* Al₃Zr [No. 221], randomly distributed Al vacancies, defect-to-lattice-site ratio 5.8:100, corresponding to 8% of the aluminum positions: PBEsol shortest Zr–Zr distance 3.96 angstrom, closest Zr···Al contact 2.79 angstrom, shortest Al–Al distance 2.75 angstrom